AlN, nitrogen-site sulfur adjacent to aluminum-site calcium, charge-state-specific ground-state geometry | HSE (remark: not checked against measurements) | ε(+1/0) − E_VBM at ΔV/V = -1.5% (hydrostatic) 0.768 eV | ε(+1/0) − E_VBM at ΔV/V = +1.5% (hydrostatic) 0.756 eV | ε(+1/0) − E_VBM at -2% biaxial (001) strain 1.017 eV | ε(+1/0) − E_VBM at +2% biaxial (001) strain 0.522 eV | (+1/0) charge transition level above the VBM at -1% strain under uniaxial stress along [100], most favorable defect orientation 0.817 eV | (+1/0) charge transition level above the VBM at +1% strain under uniaxial stress along [100], most favorable defect orientation 0.720 eV
diamond cubic Si [Fd-3m], Sb on Si's site next to Te on Si's site, charge 0, spin 1/2, about C3v symmetry, nucleus: Te with 3 Si at 2.56 to 2.57 Å and 1 Sb at 3.25 Å, part of the defect, 2.56 Å from the atom with the most spin | r2SCAN on HSE06 geometries (remark: the cell is far too small for this state; the isotropic part lacks core polarization; in a test radical the isotropic part was over 25% off the all-electron value) | Fermi contact hyperfine coupling of ¹²⁵Te -1854 MHz | anisotropic ¹²⁵Te hyperfine constant b (A∥ = a + 2b) -49.8 MHz
α-Al2O3 [R-3c, rhombohedral], aluminum-site magnesium adjacent to aluminum-site gallium, charge +2, spin 3/2, about C1 symmetry, nucleus: Mg with 6 O at 1.89 to 2.22 Å, part of the defect, 3.25 Å from the atom with the most spin | r2SCAN on HSE06 geometries (remark: the isotropic part lacks core polarization) | isotropic HFCC of magnesium-25 -0.06 MHz | anisotropic ²⁵Mg hyperfine coupling constant b (A∥ = a + 2b) -0.07 MHz
OH(ads) on Si-terminated t-WSi2(112) (O precoverage = 14.5 nm⁻²), surface cell area 1.24 nm² | rev-vdW-DF2 (remark: this method missed its lab check on clean surfaces; the surface itself rearranges; the layer rearranges into a higher form than its reference, and a lower one may exist; the layer has a lower arrangement that the search missed; may include a further rebuilding of the surface) | formation energy ΔE_f with respect to gaseous H2O and H2 -1.80 eV | change in adsorption energy relative to the clean surface (positive = weaker binding) -0.41 eV
O atom in an interstitial position near the boundary between monoclinic HfO2(001) and amorphous SiO2, 2.1 Å into the monoclinic HfO2 from interface 1, bonded to 1 O at charge +2, bonded to 1 Hf + 2 Si at charge -2 | TASK (remark: one site in one model; a metastable level in HSE06; includes a wider rearrangement of the stack; the defect moves or rebonds away from this site; not converged with the cell's size; the same calculation in HSE06 missed its lab check) | CTL (0/-1) relative to the m-HfO2 VBM 2.64 eV | CTL (-1/-2) relative to the m-HfO2 VBM 1.40 eV
the gas-phase ligand exchange TiHF3 + SiH4 → TiH2F2 + SiH3F | ωB97M-V//ωB97X-D3(BJ) | Eckart tunnelling correction κ for the highest-energy TS at 100 °C 0.90 | Eckart tunnelling correction κ for the highest-energy TS at 200 °C 0.91 | Eckart tunnelling correction κ for the highest-energy TS at 300 °C 0.92 | Eckart tunnelling correction κ for the highest-energy TS at 400 °C 0.93
reaction MoH2Cp2* → MoH2(Cp)* + (Cp)* on Mo(110) precovered with 1.7 (Cp) per nm², surface cell area 1.75 nm² | RPBE//rev-vdW-DF2 | transition-state energy referenced to the vapour-phase reactant -1.11 eV
RhCl(CO)* → RhCl* + CO* on MnP-type RhSi(011) (axes b < a < c), Si termination, 15.2 Si per nm² precoverage, surface cell area 1.58 nm² | harmonic transition-state theory on optB88-vdW//rev-vdW-DF2 (remark: the same calculation in rev-vdW-DF2 missed its lab check on clean surfaces' barriers; an adsorbed state may be short-lived; the barrier may be too high, as the path starts above the reactants' lowest state) | log10 k_f(200 °C) in s⁻¹ 1.1 | log10 k_f(300 °C) in s⁻¹ 3.2 | log10 k_f(400 °C) in s⁻¹ 4.7
amorphous Al2O3 on amorphous InGaZnO4, O atom (bonded to 1 H at 0.97 Å, 1 Ga at 2.08 Å, 1 Zn at 2.23 Å and 1 In at 2.26 Å; bonded to the added H; 0.9 Å into the amorphous InGaZnO4 from the interface) at an O vacancy with added H and F (charge +2; 0.6 Å into the amorphous InGaZnO4 from the interface) in a stack | HSE (remark: one small model of the interface; includes a wider rearrangement of the stack; an unsure alignment) | net charge on O from ground-state IAO population analysis -0.80 e
CH2CHCH/SiCl-covered δ-Ni2Si(100) (b < a < c, Ni-terminated, 5.7 SiCl/nm²), surface cell area 1.05 nm² | rev-vdW-DF2 (remark: the layer rearranges into a higher form than its reference, and a lower one may exist) | d(C_ads–Si_surf), shortest 1.87 Å | d(C_ads–Ni_surf), shortest 2.03 Å | length of the C–H bond in the adsorbed state 1.10 Å | longest C-C bond length in the adsorbate 1.48 Å
rhombohedral LaAlO3 [R-3c], vacancy of O, net spin 1 μB at charge +1 and 0 μB at charge 0 | HISS (remark: this method missed its lab check) | donor level (1+/0) above E_v 4.59 eV | donor level (1+/0) below E_c 1.57 eV
HfF4(100), ligand transfer F* + In(CH3)3 → CH3* + InF(CH3)2, which hands CH3 to a top Hf atom (originally bonded to 6 F), 1.52 nm² cell | rev-vdW-DF2//r2SCAN+rVV10 (remark: not checked against measurements) | adsorption energy of the reactant in the initial state, negative when bound -0.77 eV | E_rxn, isolated reactants to isolated products 0.96 eV | reaction energy with products still adsorbed, relative to the separated reactants -0.79 eV | ΔE_des of the gaseous product 1.76 eV
argutite (GeO2), germanium-site silicon adjacent to oxygen-site nitrogen, charge 0, spin 1/2, about C2v symmetry, nucleus: Ge with 5 O at 1.88 to 1.92 Å and 1 N at 1.93 Å, 1.93 Å from the atom with the most spin, mean of 2 alike | DD-PBE0 on HSE06 geometries (remark: the isotropic part lacks core polarization) | ⁷³Ge Fermi contact hyperfine interaction 20.3 MHz | anisotropic ⁷³Ge hyperfine coupling constant b (A∥ = a + 2b) 0.53 MHz
Al3Ir [P63/mmc, hexagonal], unsupported 0.43-nm-thick nanosheet with (11-20) faces, made, conduction along [0001] at 300 K, 2 atomic planes thick | r²SCAN (remark: not checked against measurements) | ballistic conductance per unit width for a Fermi level shift of -0.2 eV 2.85 G₀/nm | ballistic conductance per unit width for a Fermi level shift of -0.1 eV 2.76 G₀/nm | ballistic conductance per unit width for a Fermi level shift of +0.1 eV 3.74 G₀/nm | ballistic conductance per unit width for a Fermi level shift of +0.2 eV 3.65 G₀/nm
hydrolysis of the Si–N bond in the silicon nitride cluster model SiF3-N(SiH3)2 by water in aqueous solution, 4 additional explicit water molecules, pure water, associative pathway, not the lowest one found | PBE0-D3(BJ)/SMD//B3LYP-D4 (remark: this method missed its lab check; ωB97M-V's Si-N barriers are far below those from measured etch rates) | maximum Gibbs energy rise from the reactants or any minimum to a later transition state at 25 °C 39.8 kJ mol⁻¹
amorphous InGaZnO4 surface with 6.9 OH groups per nm², band of the twist of SiH2 bonded to two O (mixed with the bend of OH bonded to two Zn; one mode per cell) at the reacting site after the step O-H* + O-SiH2(NHtBu)* → (O)2SiH2* + tBuNH2 (earlier: SiH2(NHtBu)2 binds at O-H and loses NHtBu as tBuNH2), cell area 1.2 nm² | GGA-PBEsol (remark: such values missed their lab check in r2SCAN+rVV10; one small patch, and a learned potential made the glass; the product may have lower forms) | harm. freq. 699 cm^-1
GaAs, interstitial hydrogen adjacent to gallium-site silicon, charge +1, spin 1/2, about C3v symmetry, nucleus: Ga with 4 As at 2.44 to 2.46 Å, 6.8 Å from the atom with the most spin, mean of 3 alike | PBEsol on HSE06 geometries (remark: this charge is never the stable one) | Voronoi spin population of the atom 0.009 electrons
rutile GeO2 (P42/mnm) with W on 6.25% of the Ge sites (2.2×10²¹ cm⁻³), periodic array of neutral dopants, at the undoped r2SCAN lattice, site symmetry mmm, no spin-orbit coupling | r²SCAN (remark: the same calculation in HSE06 missed its lab check; another form is close in energy, and other methods may prefer it; dopant states pin the Fermi level, so the carrier count is an estimate) | ΔE_BM (pristine host, rigid-band model, equal electron density) 0.193 eV | rigid-band electron optical effective mass of the undoped host at equal carrier density 0.286 m0 | rigid-band unscreened plasma energy of the pristine host at equal electron density 0.464 eV
C in place of Si at the coincidence-lattice heterointerface of C54 TiSi2(001) and N-terminated TiN(111), one solute in every 1.38 nm², 7:19 surface cells coincident, 4.2° twist, TiN lattice strained by -3.1% and -3.6%, axes ordered from a (shortest) to c (longest) | r²SCAN (remark: this method missed its lab check; an idealized interface, with no sites tried inside the TiN; the host has moments that may be an artifact; the conductor would break within itself first; the fracture surfaces are metastable) | Δ(2γ_int) per solute atom in the Rice-Wang model, solute on the TiSi2 fracture surface (negative = embrittling) -0.36 eV | W_sep(segregated) − W_sep(clean) per unit area, solute on the TiSi2 fracture surface -0.04 J/m2
bare ZnO(10-10) in the wurtzite structure, ordered monolayer of the carboxylic acid C12H24O2 (R-COOH → RCOO* + H*, R = undecyl, H* on a surface anion), molecular coverage 4.47 nm⁻², 3 per periodic cell | rev-vdW-DF2 (remark: this kind of calculation missed its lab check; such tilts were far too large) | avg. tail tilt vs. surface normal 35 degrees
an N vacancy near the interface of SiO2 on Si3N4 (model 2), 1.2 Å into the amorphous Si3N4 from interface 2, at a site bonded to 3 Si | HSE (remark: one site in one model; a metastable level; the defect moves or rebonds away from this site; this method missed its lab check) | (+1/0) charge transition level above the a-Si3N4 VBM 2.92 eV | depth of the (+1/0) defect level below the conduction band edge of amorphous Si3N4 1.52 eV | (+1/0) charge transition level above the a-SiO2 VBM 5.54 eV | depth of the (+1/0) defect level below the conduction band edge of amorphous SiO2 1.93 eV
V_C near the interface of Al2O3 on the 4H polytype of SiC, (0001) face, in 4H-SiC, 1.4 Å from Si-face Al2O3/4H-SiC(0001) interface 1, site coordinated by 4 Si | TASK (remark: one site in one model; the defect moves or rebonds away from this site; not converged with the cell's size; the same calculation in HSE06 missed its lab check) | effective electron correlation energy, U_eff, of the defect in charge state +3 -0.29 eV | effective electron correlation energy, U_eff, of the defect in charge state +2 2.01 eV
van der Waals homobilayer of MgI2 (twist angle θ = 0°, AbC BcA stacking), stacking order: bottom → top, anions: uppercase | rev-vdW-DF2 with spin-orbit coupling (remark: not checked against measurements) | valence-band maximum (VBM) at Γ vs. vacuum above the slab -6.163 eV | contribution of layer 1 from the bottom to the valence band maximum 50 % | contribution of layer 2 from the bottom to the valence band maximum 50 % | CB edge position (M point) vs. top vacuum level -3.108 eV | fraction of the CBM probability density in layer 1 from the bottom 50 % | fraction of the CBM probability density in layer 2 from the bottom 50 %
ScAl [Pm-3m, cubic], unsupported 0.84-nm-thick nanosheet with (100) faces, made, thickness 5 atomic layers, two Al-terminated surfaces, T = 300 K, I ∥ [010] | r²SCAN (remark: not checked against measurements) | ballistic conductance divided by width (G_b/W) 4.74 G₀/nm | ballistic conductance per unit cross-sectional area 0.435 ×10¹⁵ S/m² | ballistic conductance per unit area normalised by its bulk value 1.15 | bulk-normalized conductivity (CRTA, same τ as bulk) 1.28
bare (110)-oriented tantalum surface, N atom (in C2H5N; bonded to 2 C, and to 3 Ta of the surface) of reacted SiMe2(NMe2)2 (split into C4H12NSi (on Ta), C2H5N (on Ta) and H (on Ta)), surface coverage 0.81 nm⁻² | r2SCAN ΔSCF on r2SCAN+rVV10 geometries (remark: its lab check passed, but had no case like this; other products may be lower) | N 1s core-level binding energy relative to E_F (calibrated against one experimental peak) 398.56 eV
Zr_W in a-Ni55W45, averaged over sites | RPBE on r2SCAN geometries (remark: not checked against measurements; a learned potential made the glass; only 1 site gave a value) | ΔE_sub, reference: bulk Zr, bulk W -0.69 eV
reaction HCOOH* → HCO* + OH* on Ru(10-15) precovered with 1.8 PhEt per nm², 1.69 nm² cell, PhEt: ethylbenzene | harmonic transition-state theory on optB88-vdW//rev-vdW-DF2 (remark: the same calculation in rev-vdW-DF2 missed its lab check on clean surfaces' barriers; any barrier to entering the layer is left out) | common logarithm of the reaction probability per surface collision from the gas phase at 300 °C, layer blocking not included 0.0
amorphous Ga-Zn oxide (Ga:Zn = 1:5), O atom (bonded to 1 Ga and 3 Zn; 2.91 Å from the defect) at interstitial H (charge +1; as a hydroxyl; nearest metals Zn at 2.5 Å, Zn at 2.6 Å, Zn at 2.6 Å, Zn at 2.7 Å and Zn at 2.7 Å) | HSE06 on r2SCAN geometries (remark: such values missed their lab check; a learned potential made the glass; includes a lasting rearrangement of the glass) | ¹⁷O QCC (C_Q) -3.98 MHz
encounter complex for gas-phase conversion of HfH3Cl and BH3 into HfH4 and BH2Cl by ligand exchange, singlet spin state | ωB97X-D3(BJ) | Hf-Cl bond length (bond that breaks during the reaction) 2.33 Å | MBO of the Hf–Cl bond that breaks in the reaction 1.16 | B-H bond length (bond that breaks during the reaction) 1.26 Å | MBO of the B–H bond that breaks in the reaction 0.65 | r(Hf–H) for the bond made in the reaction 2.09 Å | Mayer bond order of the Hf–H bond formed in the reaction 0.32
a-In–Ga–Zn–O with cation ratio In:Ga:Zn = 3:1:1, In atom (bonded to 6 O at 2.05 to 2.46 Å), no defects, quench #5 | HSE06 on r2SCAN geometries (remark: such values missed their lab check, which had only other elements; a learned potential made the glass) | quadrupole coupling constant C_Q of ¹¹⁵In -363 MHz
ordered In0.125Al0.875N [Cm, monoclinic], aluminum-site platinum, ordered-alloy cell, site 2a, N coordination number 4, mean interatomic distance to these N atoms 1.91 Å | r2SCAN with HSE06 band edges (remark: spin-orbit coupling matters here, and is left out; less sure for a partly filled d or f shell; the host's gap may be too narrow) | double donor level (2+/1+) above E_v 0.61 eV | double donor level (2+/1+) below E_c 3.92 eV | donor level (1+/0) above E_v 1.52 eV | donor level (1+/0) below E_c 3.01 eV | acceptor level (0/1−) above E_v 2.64 eV | acceptor level (0/1−) below E_c 1.89 eV
V2AlC [P63/mmc, hexagonal], vanadium-site sodium | r²SCAN (remark: not checked against measurements) | heat of solution of sodium (references: bulk Na and bulk V) 4.09 eV